monoclinic Ra5SrO6 (C2/m, no. 12) / r2SCAN meta-GGA / hole mass (along [10−1]) 0.40 m_e / hole mass (along [101]) 4.3 m_e / hole mass (along b) 6.0 m_e